First-principles data

We ran LDA on r²SCAN+rVV10 geometries on a free-standing (011) film of 8 cation layers cut from antipolar orthorhombic (Pbca) Hf0.5Zr0.5O2 (indexed on a 10.0 × 5.2 × 5.1 Å cell, Hf and Zr in alternate planes, with 6 H2O taken up on each face per 73 Å² cell) (remark: not checked against measurements; some molecules are loosely bound and turn easily; sensitive to the arrangement of H) and found that its magnitude of the difference between its faces' vacuum levels is 0.14 eV.